DFT results

At the GGA-PBEsol level, a (311)-oriented slab of Li2O (ca. 14 Å thick) shows a lattice constant a of 3.238 Å, a lattice constant b of 10.74 Å, a mean distance to the nearest neighbour of 1.888 Å and a height between the outermost atoms of 12.85 Å.

At the r²SCAN level, Al_{Pt} in RhPtCu2 in Cm (1 out of 9) shows a lattice constant a of 4.626 Å, a lattice constant b of 2.671 Å, a lattice constant c of 8.687 Å, a mean distance from the doped site to its 12 nearest neighbours of 2.646 Å and a change in volume per atom of -0.481 %.

At the r²SCAN level, Au_{Mg} in Mg2Pb5Se7 in P-1 (1 out of 4) shows a lattice constant a of 4.181 Å, a lattice constant b of 7.317 Å, a lattice constant c of 13.03 Å, a mean distance from the doped site to its 6 nearest neighbours of 2.926 Å and a change in volume per atom of 0.495 %.

According to r²SCAN, Ni_{Ir} (next to 1 Fe and 7 Ga) in FeIr6Ga5 in C2/m (1 out of 12) has a lattice constant a of 7.356 Å, a lattice constant b of 12.81 Å, a lattice constant c of 4.256 Å, a mean distance from the doped site to its 8 nearest neighbours of 2.548 Å and a change in volume per atom of -1.026 %.

At the GGA-PBEsol level, CoCu2Al4 in R-3m shows a lattice constant a of 2.753 Å and a lattice constant c of 42.51 Å.

At the r²SCAN level, Mg_{Li} (6-fold site) in Li4HgP2 in R-3m (1 out of 16) shows a lattice constant a of 4.322 Å, a lattice constant c of 24.42 Å, a mean distance from the doped site to its 6 nearest neighbours of 2.705 Å and a change in volume per atom of -0.602 %.

According to HSE06, GaAl6As7 in R3 has a lattice constant a of 10.63 Å and a lattice constant c of 9.843 Å.

According to r²SCAN, Ge5Si in R32 has a lattice constant a of 6.863 Å and a lattice constant c of 19.65 Å.

At the r²SCAN level, YNbIr2Sb2 in Pmn21 shows a lattice constant a of 4.497 Å, a lattice constant b of 9.025 Å, a lattice constant c of 6.358 Å, a density of 10.42 g/cm³, a mean distance to the nearest neighbour of 2.638 Å and a shortest distance between two atoms of 2.498 Å.

According to r²SCAN, Ta3Nb2TiC6 in P-1 has a lattice constant a of 3.147 Å, a lattice constant b of 5.448 Å and a lattice constant c of 8.324 Å.

According to r²SCAN, Nb3WC4 in R-3m has a lattice constant a of 3.148 Å and a lattice constant c of 30.80 Å.

At the r2SCAN+D3(BJ) level, Cl_{S} in KN2O2SF5 in P21/m (1 out of 4) shows a lattice constant a of 5.106 Å, a lattice constant b of 5.341 Å, a lattice constant c of 10.96 Å, a mean distance from the doped site to its 6 nearest neighbours of 1.823 Å and a change in volume per atom of 3.144 %.